{"compound": "BeMg3S2Se2", "space_group": "R3m", "system": "-1.5% biaxial strain in the (10-10) plane", "method": "HSE06 hybrid DFT", "calculated E_gap [eV]": 3.54}
{"compound": "FeNi2B", "space_group": "Pnma", "system": "+1% biaxial strain in the (001) plane", "method": "PBEsol+DMFT", "calculated E_gap [eV]": 0.00}
{"compound": "intermetallic Be2Hf", "space_group": "P6/mmm", "system": "+1.5% uniaxial strain along [11-20]", "method": "HSE06 hybrid DFT", "calculated E_gap [eV]": 0.00}
{"compound": "SnSi7C2Ge6", "space_group": "R3m", "system": "+1.6% biaxial strain in the (0001) plane", "method": "HSE06 hybrid DFT", "calculated E_gap [eV]": 0.00}
{"compound": "lead zinc telluride PbZn3Te4", "space_group": "R3m", "method": "MGGAC", "calculated E_gap [eV]": 1.01}
{"compound": "Al2PbZrO6", "space_group": "R3", "method": "r2SCAN0", "calculated E_gap [eV]": 5.33}
{"compound": "CuAgN2C2O2", "space_group": "P-1", "system": "P-1 order with 100% unlike pairs", "method": "rev-vdW-DF2", "calculated E_gap [eV]": 1.94}
{"compound": "Al2PAs", "space_group": "Pmn21", "system": "+1.2% uniaxial strain along [010]", "method": "DD-r2SCANH", "calculated E_gap [eV]": 2.45}